r2SCAN with semicore states predicts that an O atom (bonded to 1 In, 1 Ga and 1 Zn at 1.89 to 2.07 Å) in InGaZnO$_{4}$ in the amorphous state (pristine structure from quench run 6) (remark: such values missed their lab check; a learned potential made the glass) has a quadrupole coupling C_Q of ¹⁷O of 4.95 MHz.